First-principles data

r2SCAN meta-GGA run on eta-Hf3N2 (R-3m), (11-20) surface, 11.2 Å film finished: ⟨d_NN⟩ = 2.181 Å, film thickness measured between the outermost atomic centers = 9.588 Å, shortest interatomic distance = 2.042 Å
DFT (PBEsol) run on Li4SrN2 (I41/amd), (110) surface, 6.7 Å film finished: ⟨d_NN⟩ = 1.975 Å, film thickness measured between the outermost atomic centers = 5.588 Å, shortest interatomic distance = 1.819 Å
DFT (PBEsol) run on rhombohedral MgZnSe2 (R3m), (11-20)-oriented surface, 8.2 Å film finished: ⟨d_NN⟩ = 2.432 Å, film thickness measured between the outermost atomic centers = 6.712 Å, shortest interatomic distance = 2.371 Å
DFT (PBE) run on delta-WN (P-6m2), (11-20)-oriented surface, 5.7 Å film finished: ⟨d_NN⟩ = 2.110 Å, film thickness measured between the outermost atomic centers = 4.143 Å, shortest interatomic distance = 2.091 Å
DFT (PBE) run on hexagonal Cu3Ga (P6_3/mmc), (0001)-oriented surface, 8.5 Å film finished: ⟨d_NN⟩ = 2.609 Å, film thickness measured between the outermost atomic centers = 6.826 Å, shortest interatomic distance = 2.605 Å
DFT (PBEsol) run on chalcopyrite CuInSe2 (I-42d), (110) surface, 12.2 Å film finished: ⟨d_NN⟩ = 2.419 Å, film thickness measured between the outermost atomic centers = 10.71 Å, shortest interatomic distance = 2.310 Å
DFT (PBE) run on trigonal Cu2InAlO4 (P-3m1), (10-10)-oriented surface, 5.4 Å film finished: ⟨d_NN⟩ = 1.883 Å, film thickness measured between the outermost atomic centers = 4.950 Å, shortest interatomic distance = 1.845 Å
DFT (PBE) run on orthorhombic ZrTiSi2 (Pmn2_1), (100)-oriented surface, 3.7 Å film finished: ⟨d_NN⟩ = 2.523 Å, film thickness measured between the outermost atomic centers = 2.112 Å, shortest interatomic distance = 2.410 Å
DFT (PBEsol) run on orthorhombic PtSi, (001)-oriented surface, 8.9 Å film finished: ⟨d_NN⟩ = 2.399 Å, film thickness measured between the outermost atomic centers = 7.884 Å, shortest interatomic distance = 2.369 Å
r2SCAN meta-GGA run on TlGaTe2 (I4/mcm), (100) surface, 8.4 Å film finished: ⟨d_NN⟩ = 2.845 Å, film thickness measured between the outermost atomic centers = 7.197 Å, shortest interatomic distance = 2.623 Å
DFT (PBE) run on ScCoSi (Pnma), (010) surface, 6.0 Å film finished: ⟨d_NN⟩ = 2.405 Å, film thickness measured between the outermost atomic centers = 3.926 Å, shortest interatomic distance = 2.282 Å
DFT (PBEsol) run on Rb2PdAgF6 (I4/mmm), (100) surface, 6.1 Å film finished: ⟨d_NN⟩ = 2.171 Å, film thickness measured between the outermost atomic centers = 5.533 Å, shortest interatomic distance = 1.941 Å
r2SCAN+D3(BJ) run on MoSe2 (P21/m), sheet, 1 layer finished: ⟨d_NN⟩ = 2.535 Å, geometric thickness (center to center of the outermost atoms) = 3.718 Å, a-axis length = 3.278 Å, unit-cell edge length b = 5.922 Å
r2SCAN meta-GGA run on tetragonal PbSn4Se5 (I4/mmm), (100)-oriented surface, 4.2 Å film finished: ⟨d_NN⟩ = 2.771 Å, film thickness measured between the outermost atomic centers = 2.265 Å, shortest interatomic distance = 2.759 Å
DFT (PBE) run on orthorhombic VNbO4 (Imm2), (100)-oriented surface, 6.0 Å film finished: ⟨d_NN⟩ = 1.850 Å, film thickness measured between the outermost atomic centers = 5.233 Å, shortest interatomic distance = 1.814 Å
DFT (PBEsol) run on CdHgZnSe3 (P3m1), (11-20) surface, 4.2 Å film finished: ⟨d_NN⟩ = 2.473 Å, film thickness measured between the outermost atomic centers = 2.745 Å, shortest interatomic distance = 2.368 Å
DFT (PBEsol) run on rhombohedral NiCu4 (R-3m), (10-11)-oriented surface, 8.6 Å film finished: ⟨d_NN⟩ = 2.439 Å, film thickness measured between the outermost atomic centers = 7.932 Å, shortest interatomic distance = 2.404 Å
DFT (PBE) run on hexagonal GaSe (P6_3/mmc), (11-20)-oriented surface, 3.8 Å film finished: ⟨d_NN⟩ = 2.643 Å, film thickness measured between the outermost atomic centers = 2.334 Å, shortest interatomic distance = 2.643 Å
DFT (PBE) run on MgPd, film with its surfaces parallel to the (110) planes, about 9 Å thick, with Ca for the outermost Mg finished: ⟨d_NN⟩ = 2.752 Å, geometric thickness (center to center of the outermost atoms) = 7.883 Å, distance from a substituted site to the nearest host atom in the film = 2.855 Å
DFT (PBE) run on NbC, film with its surfaces parallel to the (0001) planes, about 9 Å thick, with Ta for the outermost Nb finished: ⟨d_NN⟩ = 2.100 Å, geometric thickness (center to center of the outermost atoms) = 6.789 Å, distance from a substituted site to the nearest host atom in the film = 2.052 Å
PBE+D3(BJ) run on InGaSeTe (R3m), sheet, 2 layers finished: ⟨d_NN⟩ = 2.635 Å, geometric thickness (center to center of the outermost atoms) = 13.61 Å, mean layer spacing = 8.380 Å
DFT (PBE) run on trigonal CdZnO2 (P3m1), (11-20)-oriented surface, 5.2 Å film finished: ⟨d_NN⟩ = 1.978 Å, film thickness measured between the outermost atomic centers = 3.647 Å, shortest interatomic distance = 1.879 Å
r2SCAN meta-GGA run on orthorhombic GaAl4Sb5 (Imm2), (100)-oriented surface, 6.5 Å film finished: ⟨d_NN⟩ = 2.657 Å, film thickness measured between the outermost atomic centers = 4.865 Å, shortest interatomic distance = 2.636 Å
DFT (PBE) run on PdGe, film with its surfaces parallel to the (001) planes, about 10 Å thick, with Al for the outermost Ge finished: ⟨d_NN⟩ = 2.498 Å, geometric thickness (center to center of the outermost atoms) = 7.838 Å, distance from a substituted site to the nearest host atom in the film = 2.460 Å